Calculated properties

Within r2SCAN, monoclinic FN$_3$Sr (space group P2$_1$/m) (remark: without LO-TO splitting) is found to have a top zone-centre optical mode of 2183 cm-1.